LiAs in P212121 was studied in r2SCAN, where its electron effective mass equals 0.67 mₑ. Within r2SCAN, CsTlCl2 in Pm is found to have an electron effective mass of 0.58 mₑ. Within r²SCAN+D4, WMo3Se2S6 in P-6m2 is found to have an electron effective mass of 0.67 mₑ. Within r2SCAN, NaTlO in R-3m is found to have an electron effective mass of 0.30 mₑ. In3AsSe3 in R3m was studied in r²SCAN+rVV10, where its electron effective mass equals 0.16 mₑ. NaGeH(OH) in R-3m was studied in r²SCAN+rVV10, where its electron effective mass equals 0.11 mₑ. cubic GaP was studied in r2SCAN, where its electron effective mass equals 0.34 mₑ. In experiments on it, the electron mass is 0.35 m_e (zincblende). ZrGeTe4 in Cmc2_1 was studied in r²SCAN+rVV10, where its electron effective mass equals 0.41 mₑ. Within r²SCAN+rVV10, defect chalcopyrite HgIn2Se4 is found to have an electron effective mass of 0.12 mₑ. Within r2SCAN, BaPb2V2O8 in R-3m is found to have an electron effective mass of 1.44 mₑ. Within r²SCAN+rVV10, CsAuI2Br in I4/mmm is found to have an electron effective mass of 0.19 mₑ. Within r2SCAN, LiAsTe2 in R-3m is found to have an electron effective mass of 0.22 mₑ. Within r2SCAN, Li3MnCuAs2 in Pmm2 is found to have an electron effective mass of 1.53 mₑ. CaIn2SnO6 in R3 was studied in r2SCAN, where its electron effective mass equals 0.27 mₑ. rock-salt PbS was studied in r²SCAN+rVV10, where its electron effective mass equals 0.19 mₑ. Experimentally, it has an electron mass of 0.16 m_e (halite, density-of-states). ZnAlAsSe in Pmm2 was studied in r2SCAN, where its electron effective mass equals 0.18 mₑ.